Simulation summary

crystal	symmetry	case	functional	remark	result
Pd2Sn	P-62m	-	DFT-HSE06	-	density of states within about 0.4 eV of the Fermi energy 0.227 states/eV per atom; arithmetic mean of the Voigt and Reuss shear moduli 47.51 GPa; E_Hill 128.6 GPa; elastic modulus C11 226.4 GPa; elastic modulus C12 132.7 GPa; elastic modulus C13 117.5 GPa
GaB2As2Sb	Cm	-	DFT-r2SCAN	doubtful: the average over energy may be far from the value at the Fermi level itself, and can even change the other way	density of states within about 0.4 eV of the Fermi energy 0.083 states/eV per atom
ScHf4In5	No. 123	neutral scandium monovacancy, 40-atom cell	DFT-r2SCAN	-	density of states within about 0.4 eV of the Fermi energy 0.574 states/eV per atom
La2HfZrPt2	No. 15	-	DFT-r2SCAN	-	density of states within about 0.4 eV of the Fermi energy 0.815 states/eV per atom